First-principles data

[rSCAN] CaH₂O₂ (P-3m1, trigonal), +1.5% biaxial strain in the (0001) plane: hole mass (harmonic mean over directions) = 1.331 m_e
[GGA-PBE] ordered ScTa₀.₅Nb₀.₅O₄ (C2, monoclinic): hole mass (harmonic mean over directions) = 2.333 m_e